cubic Br6Fr2RbSb (No. 225) by r2SCAN meta-GGA → r2SCAN gap without the coupling 3.15 eV
trigonal O3TaTl (No. 163) by r2SCAN meta-GGA → r2SCAN gap without the coupling 2.42 eV
cubic Cd6NiO8 (No. 225) by r2SCAN meta-GGA → r2SCAN gap without the coupling 0.80 eV
Bi2TiO5 (Pnma) by r2SCAN meta-GGA → r2SCAN gap without the coupling 2.91 eV